Computed values

Within DD-PBE0 on HSE06 geometries, Al on Si's site next to interstitial Na in alpha-quartz SiO2 (P3221) (charge -1, spin 1/2, about C1 symmetry, nucleus: O with 1 Si at 1.65 Å, 1 Al at 1.72 Å and 1 Na at 2.19 Å, 1.65 Å from the atom with the most spin) (remark: this charge is never the stable one) is found to have an isotropic ¹⁷O hyperfine coupling a of -25.1 MHz, an axial ¹⁷O hyperfine coupling b (A∥ = a + 2b) of -3.45 MHz, a quadrupole coupling eQVzz/h of ¹⁷O of -4.58 MHz and a net spin on the atom (in its Voronoi cell) of 0.024 electrons.